Σ5 (310)/[001] symmetric tilt boundary in face-centred cubic Cu, elongated normal to the grain boundary at 0 K with transverse dimensions constrained, 40-site bicrystal of least width 3.6 Å, boundaries separated by 12 Å, 520 eV plane-wave cutoff, strain based on the clean bicrystal's length, positive values tensile / r²SCAN / stress along the loading direction at 0% strain 1.0 GPa / stress along the loading direction at 3% strain 6.0 GPa / stress along the loading direction at 6% strain 10.0 GPa / stress along the loading direction at 9% strain 12.6 GPa / stress along the loading direction at 12% strain 15.2 GPa / stress along the loading direction at 15% strain 17.3 GPa
the Σ3 (112)[1-10] symmetric tilt grain boundary in CsCl-type IrAl, pulled along its normal at 0 K with the lateral lattice held, 40-site bicrystal 4.2 Å across at its narrowest with boundaries 12 Å apart, 450 eV cutoff, strain counted from the clean bicrystal's length, tension positive / PBEsol (remark: not fully relaxed) / stress along the loading direction at 14.25% strain 20.6 GPa / stress along the loading direction at 15% strain 17.9 GPa
Sigma 3 (111)[11̄0] symmetric tilt GB in fcc silver, elongated normal to the grain boundary at 0 K with transverse dimensions constrained, 12-site bicrystal of least width 2.9 Å, boundaries separated by 14 Å, 450 eV plane-wave cutoff, strain based on the clean bicrystal's length, positive values tensile / r²SCAN / stress along the loading direction at 0% strain -1.0 GPa / stress along the loading direction at 3% strain 3.4 GPa / stress along the loading direction at 6% strain 6.8 GPa / stress along the loading direction at 9% strain 9.4 GPa / stress along the loading direction at 12% strain 11.4 GPa / stress along the loading direction at 15% strain 12.7 GPa